Calculations on As on N's site in wurtzite AlN (space group P63mc) (charge +1, 1 unpaired electron, no free-carrier scattering, averaged over directions) with r²SCAN + T-matrix and Boltzmann transport (remark: this method missed its lab check on dopants that give free carriers; the defect's scattering is probably a little low; leaves out scattering by the defect's spin or reorientation) yield a critical defect density nc for a 10% loss of lattice thermal conductivity (LTC) at 300 K of 1.5e+18 per cm³ and a critical defect density nc for a 50% loss of lattice thermal conductivity (LTC) at 300 K of 2.8e+19 per cm³.

Calculations on a substitutional Ta impurity at the Zn site (TaZn) in ZnInGaO4 (space group R3m) (modeled as ordered, net charge +3 per defect, ignoring phonon scattering by free carriers, mean over all directions) with PBEsol (partly with r²SCAN force constants) + T-matrix and Boltzmann transport (remark: the same calculation in r2SCAN missed its lab check on dopants that give free carriers; the defect's scattering is probably a little low; the real, disordered material conducts heat much less well) yield a critical defect density nc for a 10% loss of lattice thermal conductivity (LTC) at 300 K of 1.6e+19 per cm³ and a critical defect density nc for a 50% loss of lattice thermal conductivity (LTC) at 300 K of 3.2e+20 per cm³.

With HSE06 (partly with r²SCAN force constants) + T-matrix and Boltzmann transport, we obtain for oxygen vacancies in bixbyite In2O3 (space group Ia-3) (defects of charge +2, ignoring scattering from mobile carriers) (remark: the same calculation in r2SCAN missed its lab check on dopants that give free carriers; the defect's scattering is probably a little low; the change in the bonds probably reaches beyond the atoms calculated; a lower structure may have been missed; this charge state may not be the stable one) a critical defect density nc for a 10% loss of lattice thermal conductivity (LTC) at 300 K of 7.3e+19 per cm³.

Calculations on a substitutional Ga impurity at the Zn site (GaZn) in ZnO (+1 charge state, excluding phonon scattering by free carriers, isotropic average) with r²SCAN + T-matrix and Boltzmann transport (remark: this method missed its lab check on dopants that give free carriers; the defect's scattering is probably a little low) yield a critical defect density nc for a 10% loss of lattice thermal conductivity (LTC) at 300 K of 1.3e+20 per cm³.

Calculations on Y on a lattice site (YGe) in Ge (charge state -1, off-center Y, free-carrier scattering neglected) with r²SCAN + T-matrix and Boltzmann transport (remark: this method missed its lab check on dopants that give free carriers; rough, as an atom is too loosely held to be harmonic) yield a critical defect density nc for a 10% loss of lattice thermal conductivity (LTC) at 300 K of 2.1e+18 per cm³ and a critical defect density nc for a 50% loss of lattice thermal conductivity (LTC) at 300 K of 4e+19 per cm³.

Calculations on erbium incorporated on the indium sublattice in InAs (charge-neutral) with HSE06 (partly with r²SCAN force constants) + T-matrix and Boltzmann transport (remark: the same calculation in r2SCAN missed its lab check) yield a critical defect density nc for a 10% loss of lattice thermal conductivity (LTC) at 300 K of 6e+18 per cm³ and a critical defect density nc for a 50% loss of lattice thermal conductivity (LTC) at 300 K of 1.4e+20 per cm³.

Calculations on interstitial Zn in α-Al2O3 (space group R-3c) (charge +2, no free-carrier scattering, averaged over directions) with r²SCAN + T-matrix and Boltzmann transport (remark: this method missed its lab check on dopants that give free carriers; the defect's scattering is probably a little low) yield a critical defect density nc for a 10% loss of lattice thermal conductivity (LTC) at 300 K of 2.6e+19 per cm³ and a critical defect density nc for a 50% loss of lattice thermal conductivity (LTC) at 300 K of 4.2e+20 per cm³.

With HSE06 (partly with r²SCAN force constants) + T-matrix and Boltzmann transport, we obtain for a substitutional K impurity at the Mg site (KMg) in MgO (defects of charge -1, ignoring scattering from mobile carriers) (remark: the same calculation in r2SCAN missed its lab check on dopants that give free carriers; the defect's scattering is probably a little low) a critical defect density nc for a 10% loss of lattice thermal conductivity (LTC) at 300 K of 3.5e+19 per cm³ and a critical defect density nc for a 50% loss of lattice thermal conductivity (LTC) at 300 K of 6.9e+20 per cm³.

Calculations on a substitutional Mg impurity at the B site (MgB) in c-BN (q = +1, 2 unpaired spins, without phonon-carrier scattering) with HSE06 (partly with r²SCAN force constants) + T-matrix and Boltzmann transport (remark: the same calculation in r2SCAN missed its lab check on dopants that give free carriers; the defect's scattering is probably a little low; leaves out scattering by the defect's spin or reorientation; rough, as its spin state depends on the k-points) yield a critical defect density nc for a 10% loss of lattice thermal conductivity (LTC) at 300 K of 3.2e+18 per cm³ and a critical defect density nc for a 50% loss of lattice thermal conductivity (LTC) at 300 K of 6.1e+19 per cm³.

Calculations on a substitutional Ba impurity at the Si site (BaSi) in 4H-SiC (4H phase, silicon k position, q = -2, orientation-averaged, no scattering by free electrons or holes) with PBEsol (partly with r²SCAN force constants) + T-matrix and Boltzmann transport (remark: the same calculation in r2SCAN missed its lab check on dopants that give free carriers; the defect's scattering is probably a little low; from a small supercell, whose images affect the defect strongly) yield a critical defect density nc for a 10% loss of lattice thermal conductivity (LTC) at 300 K of 1.5e+18 per cm³ and a critical defect density nc for a 50% loss of lattice thermal conductivity (LTC) at 300 K of 2.6e+19 per cm³.

With PBEsol (partly with r²SCAN force constants) + T-matrix and Boltzmann transport, we obtain for Ru on Si's site in diamond cubic Si (space group Fd-3m) (neutral) (remark: the same calculation in r2SCAN missed its lab check; from a small supercell, whose images affect the defect strongly) a critical defect density nc for a 10% loss of lattice thermal conductivity (LTC) at 300 K of 4.5e+18 per cm³ and a critical defect density nc for a 50% loss of lattice thermal conductivity (LTC) at 300 K of 1e+20 per cm³.

Calculations on a substitutional Ge impurity at the As site (GeAs) in AlAs (defects of charge -1, ignoring scattering from mobile carriers) with r²SCAN + T-matrix and Boltzmann transport (remark: this method missed its lab check on dopants that give free carriers; the defect's scattering is probably a little low; the change in the bonds probably reaches beyond the atoms calculated) yield a critical defect density nc for a 10% loss of lattice thermal conductivity (LTC) at 300 K of 4.7e+19 per cm³ and a critical defect density nc for a 50% loss of lattice thermal conductivity (LTC) at 300 K of 8.7e+20 per cm³.

Calculations on a Na interstitial (Na_i) in cubic BAs (space group F-43m) (defects of charge +1, ignoring scattering from mobile carriers) with PBEsol (partly with r²SCAN force constants) + T-matrix and Boltzmann transport (remark: the same calculation in r2SCAN missed its lab check on dopants that give free carriers) yield a critical defect density nc for a 10% loss of lattice thermal conductivity (LTC) at 300 K of 5.4e+17 per cm³ and a critical defect density nc for a 50% loss of lattice thermal conductivity (LTC) at 300 K of 6.2e+18 per cm³.

Calculations on Sb on a lattice site (SbC) in cubic diamond (C) (defects of charge +1, ignoring scattering from mobile carriers) with HSE06 (partly with r²SCAN force constants) + T-matrix and Boltzmann transport (remark: the same calculation in r2SCAN missed its lab check on dopants that give free carriers; from a small supercell, whose images affect the defect strongly) yield a critical defect density nc for a 10% loss of lattice thermal conductivity (LTC) at 300 K of 1e+18 per cm³ and a critical defect density nc for a 50% loss of lattice thermal conductivity (LTC) at 300 K of 1.6e+19 per cm³.

Calculations on aluminum vacancies in zinc-blende AlP (space group F-43m) (defects of charge -3, ignoring scattering from mobile carriers) with PBEsol (partly with r²SCAN force constants) + T-matrix and Boltzmann transport (remark: the same calculation in r2SCAN missed its lab check on dopants that give free carriers; the defect's scattering is probably a little low; the change in the bonds probably reaches beyond the atoms calculated; a lower structure may have been missed; this charge state may not be the stable one) yield a critical defect density nc for a 10% loss of lattice thermal conductivity (LTC) at 300 K of 4.3e+18 per cm³ and a critical defect density nc for a 50% loss of lattice thermal conductivity (LTC) at 300 K of 6.7e+19 per cm³.

With r²SCAN + T-matrix and Boltzmann transport, we obtain for a substitutional S impurity at the P site (SP) in c-BP (defects of charge +1, ignoring scattering from mobile carriers) (remark: this method missed its lab check on dopants that give free carriers) a critical defect density nc for a 10% loss of lattice thermal conductivity (LTC) at 300 K of 2.2e+20 per cm³.

Calculations on a substitutional Sn impurity at the In site (SnIn) in InP (defects of charge +1, ignoring scattering from mobile carriers) with HSE06 (partly with r²SCAN force constants) + T-matrix and Boltzmann transport (remark: the same calculation in r2SCAN missed its lab check on dopants that give free carriers; the defect's scattering is probably a little low) yield a critical defect density nc for a 10% loss of lattice thermal conductivity (LTC) at 300 K of 5.3e+19 per cm³ and a critical defect density nc for a 50% loss of lattice thermal conductivity (LTC) at 300 K of 8.3e+20 per cm³.

With r²SCAN + T-matrix and Boltzmann transport, we obtain for V on Ga's site in zinc-blende GaAs (space group F-43m) (neutral, 2 unpaired electrons) (remark: this method missed its lab check; leaves out scattering by the defect's spin or reorientation) a critical defect density nc for a 10% loss of lattice thermal conductivity (LTC) at 300 K of 3.9e+19 per cm³ and a critical defect density nc for a 50% loss of lattice thermal conductivity (LTC) at 300 K of 5.7e+20 per cm³.

With HSE06 (partly with r²SCAN force constants) + T-matrix and Boltzmann transport, we obtain for a substitutional Ta impurity at the Sn site (TaSn) in rutile SnO2 (+1 charge state, excluding phonon scattering by free carriers, isotropic average) (remark: the same calculation in r2SCAN missed its lab check on dopants that give free carriers; the defect's scattering is probably a little low) a critical defect density nc for a 10% loss of lattice thermal conductivity (LTC) at 300 K of 3.5e+19 per cm³ and a critical defect density nc for a 50% loss of lattice thermal conductivity (LTC) at 300 K of 6.5e+20 per cm³.

With r²SCAN + T-matrix and Boltzmann transport, we obtain for a substitutional Mg impurity at the Ga site (MgGa) in GaN (-1 charge state, excluding phonon scattering by free carriers, isotropic average) (remark: this method missed its lab check on dopants that give free carriers; the defect's scattering is probably a little low) a critical defect density nc for a 10% loss of lattice thermal conductivity (LTC) at 300 K of 1.7e+19 per cm³ and a critical defect density nc for a 50% loss of lattice thermal conductivity (LTC) at 300 K of 3.1e+20 per cm³.

Calculations on a substitutional As impurity at the Ga site (AsGa) in α-Ga2O3 (space group R-3c) (+2 charge state, excluding phonon scattering by free carriers, isotropic average) with PBEsol (partly with r²SCAN force constants) + T-matrix and Boltzmann transport (remark: the same calculation in r2SCAN missed its lab check on dopants that give free carriers; the defect's scattering is probably a little low) yield a critical defect density nc for a 10% loss of lattice thermal conductivity (LTC) at 300 K of 2.1e+20 per cm³.

With r²SCAN + T-matrix and Boltzmann transport, we obtain for a substitutional Ga impurity at the Al site (GaAl) in AlSb (charge state q = 0) (remark: this method missed its lab check) a critical defect density nc for a 10% loss of lattice thermal conductivity (LTC) at 300 K of 2.4e+19 per cm³ and a critical defect density nc for a 50% loss of lattice thermal conductivity (LTC) at 300 K of 3.7e+20 per cm³.

With PBEsol (partly with r²SCAN force constants) + T-matrix and Boltzmann transport, we obtain for a vacancy on N's site in beta-Si3N4 (space group P63/m) (6h N site, charge +1, no free-carrier scattering, averaged over directions) (remark: the same calculation in r2SCAN missed its lab check on dopants that give free carriers; the defect's scattering is probably a little low; this method makes the pure crystal's conductivity far too high; a defect's relative effect may be much too large; a lower structure may have been missed; this charge state may not be the stable one) a critical defect density nc for a 10% loss of lattice thermal conductivity (LTC) at 300 K of 4.5e+18 per cm³ and a critical defect density nc for a 50% loss of lattice thermal conductivity (LTC) at 300 K of 6.7e+19 per cm³.